Simulation summary

Al7P3As4 (R3m), Cd substituting for Al (site 2 of 7), 1 in 21 | r2SCAN | lattice constant a: 3.969 Å | lattice constant c: 67.93 Å | mean distance from the doped site to its 4 nearest neighbours: 2.565 Å | change in volume per atom: 0.972 %